{"formula": "Ba₃F₃N", "sg": "P2₁/m, no. 11", "case": "(0 1 0) surface plane, 8.0 Å film", "xc": "HISS", "computed electronic band gap [eV]": 1.71}
{"formula": "Te₂Zr", "sg": "P6₃mc, no. 186", "case": "ultrathin sheet, 3 layers", "xc": "DFT-LDA", "near-Fermi-level density of states (DOS, window half-width ≈ 0.2 eV) [states/eV per atom]": 0.328}
{"formula": "GePtTe", "sg": "P2₁3, no. 198", "case": "neutral Te vacancy, 24-atom cell", "xc": "r2SCAN meta-GGA", "average outward relaxation of the first-neighbor shell around the defect [Å]": 0.070, "largest displacement of a host atom [Å]": 0.171}
{"formula": "Au₃TiZn₂", "sg": "P4/mmm, no. 123", "case": "(1 1 0) surface plane, 10.8 Å film", "xc": "HSE06 hybrid DFT", "computed electronic band gap [eV]": 0.00}
{"formula": "Hf2RhZn", "case": "(110) film, about 9 Å thick, with Ir for the outermost Rh", "xc": "HSEsol", "computed electronic band gap [eV]": 0.00}
{"formula": "NiBiSe", "sg": "P213", "case": "(001) surface, 12.3 Å film", "xc": "r2SCAN+rVV10", "near-Fermi-level density of states (DOS, window half-width ≈ 0.2 eV) [states/eV per atom]": 0.488}
{"formula": "ordered K₂.₅Li₀.₅Sb", "sg": "R3̄m, no. 166", "xc": "HISS", "computed electronic band gap [eV]": 1.34}
{"formula": "CaF₃Rb", "sg": "P4/mbm, no. 127", "xc": "SCAN+rVV10", "conduction-band effective mass [m0]": 0.51}
{"formula": "RuNi5", "sg": "Pmmn", "case": "(010) surface, 15.0 Å film", "xc": "HSE06 hybrid DFT", "remark": "doubtful: it includes the strain energy of another functional's geometry", "surface formation energy [J/m2]": 1.77}
{"formula": "orthorhombic BeN₂Si", "case": "Sb substituting for Be, 1 in 8", "xc": "DD-r2SCANH", "remark": "doubtful: differences from other cells or methods may come from unequal k-meshes, smearings or other settings", "highest spin magnetic moment among all atomic sites [μ_B]": 0.192}
{"formula": "Al₂CoNi₂Ti", "sg": "Cmmm, no. 65", "case": "(0 1 0) surface plane, 12.4 Å film", "xc": "vdW-DF2", "electron work function [eV]": 4.65}
{"formula": "GaSc₃", "sg": "Pm3̄m, no. 221", "xc": "HSE06 hybrid DFT", "remark": "doubtful: it includes the strain energy of another functional's geometry", "formation energy from the elements [eV per atom]": -0.31}